Simulation summary

Mo₂Pt (space group I4₁/amd); r2SCAN; interband imaginary permittivity ε″ at 3 eV: 23; interband imaginary permittivity ε″ at 5 eV: 12
TiRu₃Ga₂ (space group P4/mmm); r2SCAN; interband imaginary permittivity ε″ at 3 eV: 27; interband imaginary permittivity ε″ at 5 eV: 10
LaTaSn (space group P4/nmm); r2SCAN; interband imaginary permittivity ε″ at 3 eV: 14; interband imaginary permittivity ε″ at 5 eV: 8.8
YNpAs2 (space group P4/mmm); r2SCAN; interband imaginary permittivity ε″ at 3 eV: 8.9; interband imaginary permittivity ε″ at 5 eV: 9.3
Hf₂VRu₅B₂ (space group P4/mbm); r2SCAN; interband imaginary permittivity ε″ at 3 eV: 27; interband imaginary permittivity ε″ at 5 eV: 13
LaSc₃Al₈ (space group P3m1); r2SCAN; interband imaginary permittivity ε″ at 3 eV: 18; interband imaginary permittivity ε″ at 5 eV: 9.0
SrCaIr₂N₂ (space group P4̄m2); r2SCAN; interband imaginary permittivity ε″ at 0.5 eV: 31; interband imaginary permittivity ε″ at 0.75 eV: 23; interband imaginary permittivity ε″ at 1 eV: 14; interband imaginary permittivity ε″ at 1.25 eV: 11; interband imaginary permittivity ε″ at 1.5 eV: 7.8; interband imaginary permittivity ε″ at 2 eV: 4.0
Zr₂Nb (space group P4/nmm); r2SCAN; interband imaginary permittivity ε″ at 0.5 eV: 109; interband imaginary permittivity ε″ at 0.75 eV: 63; interband imaginary permittivity ε″ at 1 eV: 44; interband imaginary permittivity ε″ at 1.25 eV: 28; interband imaginary permittivity ε″ at 1.5 eV: 22; interband imaginary permittivity ε″ at 2 eV: 16
SrAu₅Si₂ (space group Immm); r2SCAN; interband imaginary permittivity ε″ at 0.5 eV: 33; interband imaginary permittivity ε″ at 0.75 eV: 40; interband imaginary permittivity ε″ at 1 eV: 32; interband imaginary permittivity ε″ at 1.25 eV: 22; interband imaginary permittivity ε″ at 1.5 eV: 22; interband imaginary permittivity ε″ at 2 eV: 17
IrIn₆Ge₂ (space group P6̄2m); r2SCAN; interband imaginary permittivity ε″ at 0.5 eV: 77; interband imaginary permittivity ε″ at 0.75 eV: 65; interband imaginary permittivity ε″ at 1 eV: 50; interband imaginary permittivity ε″ at 1.25 eV: 54; interband imaginary permittivity ε″ at 1.5 eV: 50; interband imaginary permittivity ε″ at 2 eV: 37
Zn12InGa7 (space group R-3m); r2SCAN; interband imaginary permittivity ε″ at 0.5 eV: 282; interband imaginary permittivity ε″ at 0.75 eV: 185; interband imaginary permittivity ε″ at 1 eV: 115; interband imaginary permittivity ε″ at 1.25 eV: 71; interband imaginary permittivity ε″ at 1.5 eV: 49; interband imaginary permittivity ε″ at 2 eV: 25
SrPd₉Sb₂ (space group I4₁/amd); r2SCAN; interband imaginary permittivity ε″ at 3 eV: 10; interband imaginary permittivity ε″ at 5 eV: 3.8
Sr3TiNb2O9 (space group P-3m1); r2SCAN+U; interband imaginary permittivity ε″ at 0.5 eV: 1.4; interband imaginary permittivity ε″ at 0.75 eV: 0.65; interband imaginary permittivity ε″ at 1 eV: 0.31; interband imaginary permittivity ε″ at 1.25 eV: 0.14; interband imaginary permittivity ε″ at 1.5 eV: 0.08; interband imaginary permittivity ε″ at 2 eV: 0.04
TiNbPd₄ (space group Pmmm); r2SCAN; interband imaginary permittivity ε″ at 0.5 eV: 46; interband imaginary permittivity ε″ at 0.75 eV: 36; interband imaginary permittivity ε″ at 1 eV: 30; interband imaginary permittivity ε″ at 1.25 eV: 25; interband imaginary permittivity ε″ at 1.5 eV: 19; interband imaginary permittivity ε″ at 2 eV: 21
La2Pd2Pt (space group Immm); r2SCAN; interband imaginary permittivity ε″ at 0.5 eV: 52; interband imaginary permittivity ε″ at 0.75 eV: 23; interband imaginary permittivity ε″ at 1 eV: 19; interband imaginary permittivity ε″ at 1.25 eV: 19; interband imaginary permittivity ε″ at 1.5 eV: 18; interband imaginary permittivity ε″ at 2 eV: 14
AgAl2 (space group Pmmn); r2SCAN; interband imaginary permittivity ε″ at 0.5 eV: 92; interband imaginary permittivity ε″ at 0.75 eV: 87; interband imaginary permittivity ε″ at 1 eV: 69; interband imaginary permittivity ε″ at 1.25 eV: 45; interband imaginary permittivity ε″ at 1.5 eV: 30; interband imaginary permittivity ε″ at 2 eV: 20
Ni5Cu2Al (space group I4/mmm); r2SCAN; interband imaginary permittivity ε″ at 3 eV: 9.4; interband imaginary permittivity ε″ at 5 eV: 6.8
Zr2RhPd (space group Amm2); r2SCAN; interband imaginary permittivity ε″ at 3 eV: 15; interband imaginary permittivity ε″ at 5 eV: 11
Ir₂Zn₂Ga (space group P4/mbm); r2SCAN; interband imaginary permittivity ε″ at 0.5 eV: 2.9; interband imaginary permittivity ε″ at 0.75 eV: 6.2; interband imaginary permittivity ε″ at 1 eV: 15; interband imaginary permittivity ε″ at 1.25 eV: 11; interband imaginary permittivity ε″ at 1.5 eV: 15; interband imaginary permittivity ε″ at 2 eV: 13
Y₃Ru₂Sn₇ (space group Cmmm); r2SCAN; interband imaginary permittivity ε″ at 0.5 eV: 61; interband imaginary permittivity ε″ at 0.75 eV: 44; interband imaginary permittivity ε″ at 1 eV: 30; interband imaginary permittivity ε″ at 1.25 eV: 19; interband imaginary permittivity ε″ at 1.5 eV: 22; interband imaginary permittivity ε″ at 2 eV: 18
Pr2Al3Ge4 (space group Cmce); r2SCAN; interband imaginary permittivity ε″ at 0.5 eV: 45; interband imaginary permittivity ε″ at 0.75 eV: 40; interband imaginary permittivity ε″ at 1 eV: 44; interband imaginary permittivity ε″ at 1.25 eV: 44; interband imaginary permittivity ε″ at 1.5 eV: 42; interband imaginary permittivity ε″ at 2 eV: 34
Ni₂PdSi₄ (space group R3̄m); r2SCAN; interband imaginary permittivity ε″ at 0.5 eV: 20; interband imaginary permittivity ε″ at 0.75 eV: 16; interband imaginary permittivity ε″ at 1 eV: 20; interband imaginary permittivity ε″ at 1.25 eV: 14; interband imaginary permittivity ε″ at 1.5 eV: 11; interband imaginary permittivity ε″ at 2 eV: 15
Pd₆Al₂B (space group Fm3̄m); r2SCAN; interband imaginary permittivity ε″ at 3 eV: 9.4; interband imaginary permittivity ε″ at 5 eV: 6.5
TaMoSe₂S₂ (space group P6̄m2); r2SCAN+rVV10; interband imaginary permittivity ε″ at 3 eV: 11; interband imaginary permittivity ε″ at 5 eV: 12